Computed values

r2SCAN with spin-orbit coupling run on CuAu-I ordered InGaAs2 finished: linear coefficient of the conduction edge's spin splitting in r2SCAN = 0.07 eV Å, share of Rashba's pattern in the conduction edge's spins in r2SCAN = 0.00 %, share of the conduction edge's spins on one axis in r2SCAN = 50 %, overall share of the conduction edge's spins on one axis in r2SCAN = 50 %, valley splitting of the valence edge in r2SCAN = 0.000 meV
r2SCAN with spin-orbit coupling run on rhombohedral CdAlSbTe (R3m) finished: linear coefficient of the conduction edge's spin splitting in r2SCAN = 0.15 eV Å, share of Rashba's pattern in the conduction edge's spins in r2SCAN = 100 %, share of the conduction edge's spins on one axis in r2SCAN = 50 %, overall share of the conduction edge's spins on one axis in r2SCAN = 50 %, valley splitting of the valence edge in r2SCAN = 0.000 meV